Calculated properties

Task: estimate the PBEsol on HSE06 geometries result for Ti-site Ta in rutile TiO$_2$ in P4$_2$/mnm, no. 136 (charge 0, spin 1/2, about C2v symmetry, nucleus: Ta with 6 O at 1.96 to 1.99 Å, part of the defect, 8.86 Å from the atom with the most spin) (remark: transition-metal guests' couplings missed their lab check; the defect's images may have set the spin's place; the PAW potential made test molecules' isotropic parts too large; the isotropic part lacks core polarization).
Answer: isotropic ¹⁸¹Ta hyperfine coupling a -0.23 MHz